We ran HSE06 on r²SCAN geometries on a Zn atom (bonded to 4 O and 1 H; to 4 O without the defect; 1.91 Å from the defect) at interstitial H (charge -1; as H on metal; nearest metals In at 1.7 Å, Zn at 1.9 Å, Ga at 2.3 Å, Ga at 2.9 Å and In at 3.3 Å) in amorphous 1:3:2 indium-gallium-zinc oxide (remark: such values missed their lab check; a learned potential made the glass; usually not the lowest form at this charge) and found that its quadrupole coupling C_Q of ⁶⁷Zn is -23.6 MHz.
When a Zn atom (bonded to 4 O; 3.15 Å from the defect) at interstitial H (charge -1; as H on metal; nearest metals Zn at 1.6 Å, Zn at 1.7 Å, Zn at 2.5 Å, Zn at 2.9 Å and Zn at 3.1 Å) in underdense amorphous InGaZnO4 of density 5.53 g/cm³ is calculated with HSE06 on r²SCAN geometries (remark: such values missed their lab check; a learned potential made the glass; usually not the lowest form at this charge; includes a lasting rearrangement of the glass), the quadrupole coupling C_Q of ⁶⁷Zn is -24.0 MHz.